{"compound": "formation of AlCl* and acac* from Al(acac)Cl* on the Al/Rh-terminated (110) face of RhAl", "system": "acac: acetylacetonate", "method": "optB88-vdW//rev-vdW-DF2", "remark": "the same calculation in rev-vdW-DF2 missed its lab check; no saddle was found on the path", "energy of the proposed path's top above the adsorbed reactant [eV]": 0.99}
{"compound": "initially bare monoclinic ZrO2(-111), after replacing 0.8 O per nm² by S", "system": "reaction O(surface) + 1/2 S2(g) → S(surface) + 1/2 O2(g), 1.33 nm² cell", "method": "r2SCAN+rVV10", "remark": "not checked against measurements", "mean reaction energy (from zero up to this coverage) [eV]": 1.19}
{"compound": "OH-terminated amorphous InGaZnO₄ (6.9 OH nm⁻²)", "system": "surface Zn atom (bonded to 4 O; 1.1 Å below the adsorbate-free surface's top heavy atom) beside intact adsorbed WF6, θ = 0.86 nm⁻²", "method": "PBEsol ΔSCF on r2SCAN+rVV10 geometries", "remark": "its lab check passed, but had no case like this; one small patch, and a learned potential made the glass; the surface is metastable, as it has a lower form; its calibration, in a metal, may not carry over; a bond of the surface opens", "core-level Zn 2p3/2 binding energy (from the vacuum level of the adsorbate-free surface, calibrated to one measured line) [eV]": 1026.76}
{"compound": "clean m-HfO₂(1̄11) surface with an adsorbed W_6 cluster", "system": "lowest-energy structure found, unreacted with the surface", "method": "rev-vdW-DF2", "remark": "the same calculation in r2SCAN+rVV10 missed its lab check; the program warned about an electronic state", "energy per atom relative to the bulk metal [eV]": 2.70, "binding energy per atom against free atoms (positive if bound) [eV]": 6.03}
{"compound": "Hf₀.₅Zr₀.₅O₂ (polar orthorhombic, No. 29) doped with Al and Ta on 12.5% and 12.5% of the cation sites respectively", "system": "stress-free boundary conditions, one quasirandom Hf₁₂Zr₁₂Al₄Ta₄O₆₄ simulation cell, whole-cell polarization switching that swaps polar and spacer layers", "method": "r2SCAN+rVV10", "volume per cation site (at the transition state) [Å³]": 34.15, "calculated band gap (at the transition state) [eV]": 4.3}
{"compound": "gas-phase dissociative electron attachment e⁻ + SiMe2(NiPr2) → SiMe(NiPr2)⁻ + CH3", "method": "B2GP-PLYP-D3(BJ)//ωB97X-D3(BJ)", "remark": "not checked against measurements", "thermochemical threshold energy at 0 K [eV]": 2.23}
{"compound": "TaNBr₄* on the N-terminated ε-TaN(101̄1) surface", "method": "rev-vdW-DF2", "remark": "some starts fell apart, so it may be short-lived", "shortest bond from adsorbate Ta to surface N [Å]": 2.06, "shortest bond from adsorbate Ta to surface Ta [Å]": 2.89, "shortest bond from adsorbate Br to surface Ta [Å]": 2.56, "shortest bond from adsorbate N to surface Ta [Å]": 2.09, "longest Ta-Br bond length within the adsorbate [Å]": 3.23, "Ta-N bond length within the adsorbate [Å]": 1.88}
{"compound": "bixbyite In₂O₃", "space_group": "Ia3̄", "system": "Zr at the In position (Zr_In), In position of site symmetry C2, defect charge +1", "method": "DFT-HSE06", "distance from Zr to O (the 2 nearest O) [Å]": 2.07, "stretching force constant between Zr and O (the 2 nearest O) [eV/Å²]": 6.8, "distance from Zr to O (the 3rd to 4th nearest O) [Å]": 2.10, "stretching force constant between Zr and O (the 3rd to 4th nearest O) [eV/Å²]": 6.1, "distance from Zr to O (the 5th to 6th nearest O) [Å]": 2.19, "stretching force constant between Zr and O (the 5th to 6th nearest O) [eV/Å²]": 3.2}
{"compound": "α-quartz SiO₂", "system": "defect pair of C at the Si position and C at the O position (C_Si–C_O), charge -1, spin 1/2, about C1 symmetry, nucleus: Si with 4 O at 1.65 to 1.75 Å and 1 C at 2.08 Å, 2.08 Å from the atom with the most spin", "method": "DD-PBE0 on HSE06 geometries", "remark": "this charge is never the stable one", "net spin on the atom (in its Voronoi cell) [electrons]": -0.007}
{"compound": "gaseous Hacnac", "system": "name: 4-methylamino-3-penten-2-one", "method": "B2GP-PLYP-D3(BJ)//ωB97X-D3(BJ)", "remark": "more diffuse functions might bind the anion more; the ion is at best metastable; a dipole-bound anion wouldn't show in this basis", "adiabatic electron affinity [eV]": -0.48}
{"compound": "C", "space_group": "Fd3̄m", "system": "I on a lattice site (I_C), charge state +1, free-carrier scattering neglected, defect concentration 1 × 10²⁰ cm⁻³", "method": "r2SCAN + T-matrix and Boltzmann transport", "remark": "this method missed its lab check on dopants that give free carriers", "lattice thermal conductivity at 300 K (with only the defect's mass change) [W/(m K)]": 520, "lattice thermal conductivity at 300 K (with only the defect's force-constant change) [W/(m K)]": 493}
{"compound": "tetragonal Hf₀.₅Zr₀.₅O₂ in P42/nmc with Si at 3.12% of the cation sites and uncompensated O vacancies at 3.12% of the O sites", "system": "relaxed lattice parameters and positions (zero stress), one Zr₁₆Hf₁₅SiO₆₂ SQS, no configurational averaging", "method": "r2SCAN+rVV10", "remark": "not checked against measurements", "mean optical permittivity": 5.32}